We ran MACE-MPA-0 (machine-learned potential) on Mg2ScNbO6 in P4/mmm and found that its lowest ω_opt(Γ) (< 0 if imaginary) is -264.4 cm^-1.